Computed values

crystal  space group  system  method  remark  result
orthorhombic PRbS3  Immm  -  HSE06  -  calculated widest band gap in the vicinity of the Fermi level 2.928 eV; calculated E_LUMO − E_HOMO 2.928 eV
La3PdAl3Si2  P31m  neutral N interstitial, 27-atom cell, from the pure elements  optB86b-vdW  doubtful: it includes the strain energy of another functional's geometry  E_form -1.82 eV
MnNi3  P63/mmc  Fe substituting for Mn, 1 in 6  AM05  -  electronic density of states near the Fermi level (within about 0.4 eV) 1.266 states/eV per atom; spin polarization ratio near the Fermi energy -1.90 %; cell spin magnetic moment 29.06 Bohr magnetons; maximum spin magnetic moment on a single atom 3.148 Bohr magnetons
rhombohedral P2ScZr(11-20)  R-3m  film thickness 5.5 Å  r²SCAN  -  E_surf 1.72 J/m²
UIr2Si2  I4/mmm  Hf substituting for U, 1 in 6  HSE06  -  ΔE_sub 1.04 eV
hexagonal Cu2Ta(11-20)  P6/mmm  film thickness 10.5 Å  rev-vdW-DF2  doubtful: it includes the strain energy of another functional's geometry  E_surf 2.43 J/m²
Zr4Ru  I4/m  (101) surface, 12.1 Å film  r²SCAN  -  work function Φ 3.17 eV
monoclinic Cu3Ge2Sr(1 0 0)  C2/m  film thickness 7.1 Å  r²SCAN  doubtful  electronic density of states near the Fermi level (within about 0.2 eV) 0.450 states/eV per atom